First-principles data

With DD-RSH-CAM, we obtain for Co at an interstitial site (Co<sub>i</sub>) in Al<sub>7</sub>InN<sub>8</sub> (space group Cm, no. 8) (ordered alloy) (remark: a lower state may be missing; this method missed its lab check on levels) a ZPL (h⁺ capture at q = +1) of 2.73 eV, a relaxation energy E<sub>rel</sub> (hole capture, initial charge +1) of 0.64 eV, a PL peak position for radiative hole capture by the +1 charge state of 2.09 eV and an emission FWHM at 300 K for hole capture in charge state +1 of 0.60 eV. Calculations on a Zn atom (bonded to 4 O; to 5 O without the defect; 2.21 Å from the defect) at an O vacancy holding two H (charge +2; as one H on metal and a hydroxyl; the missing O was bonded to 1 Ga and 3 Zn; nearest metals Ga at 1.7 Å, Zn at 2.1 Å, Zn at 2.2 Å, Zn at 2.7 Å and Ga at 3.0 Å) in amorphous oxide with a metal composition of In:Ga:Zn = 1:3:2 with r2SCAN (remark: such values missed their lab check; a learned potential made the glass; includes a lasting rearrangement of the glass; the sign means little, as η is near 1) yield a ⁶⁷Zn quadrupolar coupling constant C_Q of 25.2 MHz and an asymmetry parameter η of the electric field gradient tensor of 0.95. Calculations on the Cr solute–vacancy exchange jump into a neighboring Ru site of Ru (ruthenium metal) (space group P6<sub>3</sub>/mmc, no. 194) (migration path of 2.7 Å, initial-to-final site vector (1, 1, 0) in crystal coordinates) with PBEsol + a wind-force scattering model (remark: the same calculation in r2SCAN missed its lab check; the functionals differ widely; its sign is often wrong in transition metals) yield an electron-wind parameter K = ρZ_wind for I ∥ jump vector, counted negative when the wind drives the atom along the electron flow of 142 μΩ·cm. With rev-vdW-DF2, we obtain for the reaction NH<sub>3</sub>* + O* → NH<sub>2</sub>* + OH* on the Mo(111) surface a nitrogen-hydrogen distance in the activated complex (bond being broken) of 1.42 Å, a H-O separation at the saddle point for the nascent bond of 1.13 Å, an absolute value of the transition-state imaginary frequency, frozen slab of 621 1/cm, a net QTAIM charge on the adsorbate in the transition state of -1.08 e and a ZPVE correction to the forward barrier height of -0.14 eV. With PBE0-D3(BJ)//ωB97X-D3(BJ), we obtain for the S⁻ + SnS⁺ ion-pair channel of gas-phase SnS<sub>2</sub> under electron impact (remark: not checked against measurements) a 0 K thermochemical threshold energy of 9.47 eV. With optB88-vdW//rev-vdW-DF2, we obtain for *AlF<sub>3</sub> → *AlF<sub>2</sub> + *F over Ir(111) (remark: the same calculation in rev-vdW-DF2 missed its lab check) a forward barrier E<sub>a</sub>,fwd, referenced to the adsorbed reactant of 1.11 eV and an energy of the activated complex relative to the reactant in the gas phase of -0.16 eV. Calculations on Ru5Si3 (space group Pbam) (r2SCAN structure, axes c < a < b) with r2SCAN yield a specific Sharvin conductance, (001) plane of 0.617 ×10¹⁵ S/m², a specific Sharvin conductance, (100) plane of 0.408 ×10¹⁵ S/m², a specific Sharvin conductance, (010) plane of 0.375 ×10¹⁵ S/m², a specific Sharvin conductance, (110) plane of 0.397 ×10¹⁵ S/m², a specific Sharvin conductance, (101) plane of 0.570 ×10¹⁵ S/m² and a specific Sharvin conductance, (011) plane of 0.594 ×10¹⁵ S/m². Calculations on the reaction SiBr3N(CH3)2* → SiBr2N(CH3)2* + Br* on Si-terminated tetragonal MoSi2(112) with rev-vdW-DF2 (remark: not checked against measurements) yield a reaction energy relative to isolated adsorbed species, without coadsorbate interactions of -1.57 eV. Calculations on the etch step (*Ge)(*GeCl)(*Si)SiCl + Cl(g) → (*Ge)(*Si)SiCl2 + *GeCl• (Cl• breaking the Si-Ge dimer bond, from the Si side) on Si0.5Ge0.5(100)-(2×1), with one Cl on each dimer atom (1.22 nm² cell) with r2SCAN+rVV10 (remark: this method missed its lab check on barriers; no saddle was found; one random arrangement of the alloy; semilocal DFT tends to lower or remove radicals' barriers; the barrier from the intact adsorbed state is unknown) yield an activation energy from the initial state of 0.00 eV. With r2SCAN+rVV10, we obtain for Rh on Pd's site in free-standing monolayer PdSe2 (pentagonal) a favoured charge state q for E<sub>F</sub> in the middle of the gap of 0.00 e. Calculations on the reaction N-H* + HfCl4 → N-HfCl3* + HCl at a full inhibitor layer of acetylacetone (enol) (bound by Hacac + NH2* → C5H7O2* + NH3; 3.4 per nm²) on amorphous Si<sub>3</sub>N<sub>4</sub> with 4.3 NH<sub>2</sub> and 4.3 NH per 100 Å² of surface (cell footprint 1.16 nm²) with ωB97M-V//r2SCAN+rVV10 (remark: not checked against measurements; an unconfirmed saddle; its edge-sharing tetrahedra may be unusually reactive; one patch of a glass that a learned potential made; the slab has a lower form) yield an apparent barrier (transition state vs. separated reactants) of 1.40 eV, an activation barrier from the adsorbed state of 2.83 eV and a ΔE<sub>TS</sub>, inhibited minus uninhibited surface, each at its best site of 2.72 eV. With HSE06, we obtain for a Si dangling bond (backed by three O) with added OH near the interface of SiO2 on Si0.75Ge0.25(110) strained to Si (4.3 Å into the amorphous SiO2 from interface 2) (remark: one site in one model; shallow levels aren't counted; a lower structure may be missing) a sole stable charge state within the Si<sub>0.75</sub>Ge<sub>0.25</sub> band gap of 0.00 e. Calculations on Ti on Mo's site beside O on S's site in free-standing monolayer 2H-MoS2 with HSE06 (remark: such sites, shapes and spins missed their lab check) yield a nearest-neighbor distance of the O atom (to Ti) in the -1 charge state of 1.95 Å, a net Bader charge of O in the -1 charge state of -1.13 e, a net spin magnetic moment (q = -2) of 0.0 μ_B, a nearest-neighbor distance of the Ti atom (to O) in the -2 charge state of 2.00 Å, a net Bader charge of Ti in the -2 charge state of 1.78 e and a nearest-neighbor distance of the O atom (to Ti) in the -2 charge state of 2.00 Å. With HSE06 ΔSCF on r2SCAN+rVV10 geometries, we obtain for a surface Zn atom (bonded to 3 O and 2 F; 1.1 Å below the surface's top heavy atom; one of 6 alike) of fluorinated wurtzite ZnO(0001), with 5.6 bridging F per nm² (remark: its lab check passed, but had no case like this; the slab has an unscreened polarization field; its calibration, in a metal, may not carry over) a Zn 2p3/2 core ionization energy (vacuum-level reference, calibrated using one measured peak) of 1027.36 eV. With ωB97M-V/C-PCM//B3LYP-D4, we obtain for the aqueous cleavage of the Si-Si bond of Si(SiH3)2F-SiH3 (a cluster model of silicon) by F⁻ (3 further explicit waters, etchant at 1 mol/L, associative path) (remark: this method missed its lab check; the change with temperature is unreliable) a log10 of the pseudo-first-order Eyring rate constant per bond in s⁻¹ at 80 °C and 1 mol/L etchant of 1.6. Calculations on an O atom (neighbours Ga at 1.83 Å (which has 4 O), Ga at 1.90 Å (4 O), In at 2.16 Å (5 O); 2.46 Å from the defect) at an O vacancy (charge +1; the missing O was bonded to 1 In and 2 Ga; nearest metals Ga at 2.1 Å, In at 2.1 Å, Ga at 2.6 Å, Ga at 2.9 Å and Ga at 3.4 Å) in amorphous InGaO_x (In/Ga = 1/5) with HSE06 on r2SCAN geometries (remark: a learned potential made the glass; it may ionize in a larger cell; this form is never the stable one in HSE06) yield a s-orbital spin population in the atom's PAW sphere of 0.018 electrons and a l = 1 projected spin population in the atom's PAW augmentation sphere of 0.040 electrons.